DFT results

crystal; space group; theory; result
LiPd2In; Fm-3m, #225; r2SCAN meta-GGA; cell volume per atom 15.5 Å^3/atom
PbSnS2; R-3m, #166; r2SCAN meta-GGA; enthalpy of formation -0.53 eV atom⁻¹
(PCl4)(TeCl5); P4/n, #85; r²SCAN+D4; theoretical Kane parameter Ep for the transition across the lowest direct bandgap 0.00 eV
Zr2CSe2; P-3m1, #164; r²SCAN+rVV10; enthalpy of formation -1.23 eV atom⁻¹
CaAs2O6; P-31m; r2SCAN meta-GGA; "high-frequency dielectric constant 3.35; min. optical phonon freq. 193 1/cm; wavenumber of the highest vibrational mode at the Brillouin zone center with TO–LO splitting 786 1/cm; wavenumber span over which the real part of the dielectric function ε1 is negative, within 770 to 1250 cm⁻¹ 0 1/cm"
LaLuMg2; Fm-3m, #225; r2SCAN meta-GGA; cell volume per atom 28.5 Å^3/atom
AlSbO3; R-3, #148; r²SCAN+rVV10 with independent particles and G0W0's gap, at long wavelengths; "long-wavelength birefringence in the independent-particle approximation 0.088; zero-frequency IPA refractive index n(0) 1.84"
KBi2ScO6; R3; r2SCAN meta-GGA; "high-frequency dielectric constant 5.00; lowest optical phonon frequency ω_opt(Γ) 96 1/cm; wavenumber of the highest vibrational mode at the Brillouin zone center with TO–LO splitting 704 1/cm; average frequency ω_avg of the polar lattice vibrations 135 1/cm"
Ti3NiH4; P4/mmm; r2SCAN meta-GGA; "calculated density 4.93 g/cm³; signed distance to the hull of all other phases (positive above) 44 meV/atom; cohesive energy 3.97 eV atom⁻¹; electronic density of states at the Fermi level N(EF) 0.52 per eV per atom"
D019 YAl3; P63/mmc, #194; r²SCAN with the coupling to phonons; electronic heat capacity coefficient γel (r2SCAN functional) 3.83 mJ/(mol K²)
Tl4BSe3Cl; R3m, #160; r2SCAN meta-GGA; cell volume per atom 30.4 Å^3/atom
CsLa2CuTeSe3; Cmcm, #63; r2SCAN meta-GGA; enthalpy of formation -1.76 eV atom⁻¹